HSE06 gives a Se(As) center in strontium magnesium arsenide (SrMg2As2) (No. 164) (remark: further charges may be stable) a charge-state transition level (1+/0) referenced to the VBM of 1.92 eV and a charge-state transition level (1+/0) under the CBM of 0.03 eV. r2SCAN on a learned potential's paths gives Zn interstitial migration in zirconium zinc carbide (Zr3Zn3C) (No. 227) (path: the easiest) a migration barrier of 0.57 eV. r2SCAN+rVV10 predicts that InSbTe3 (No. 160) has a d_NN(In–Te) of 2.89 Å and a d_NN(Sb–Te) of 2.98 Å. r2SCAN predicts that the (01-1) surface of Ca4ZrN4 (P-1) (ending in Ca over N and Ca) has an unoccupied surface-state position below the conduction band edge of 0.53 eV and a mean in-plane tensile surface stress of 0.7 N/m. r2SCAN predicts that intermetallic FeIr3(112) surface (No. 139) (terminated by FeIr3 over FeIr3) has a mean in-plane tensile surface stress of 3.8 N/m. HSE06 predicts that Si interstitial migration in β-gallium sesquioxide (No. 12) (4+ charge state) (remark: In r2SCAN a form with the displaced host atom further from the guest, or the host further rearranged, lies up to 0.2 eV below the lowest compact form) has an E_m along [0 0 1] of 1.27 eV. r2SCAN gives rhombohedral tetraboron carbide(0001) surface (No. 166) (terminated by 3 B over C) a calculated forbidden gap width at the crystal surface of 0.00 eV. r2SCAN+rVV10 predicts that sodium gold bromide (NaAuBr4) (No. 14) has a volume per atom of 28.7 Å^3/atom.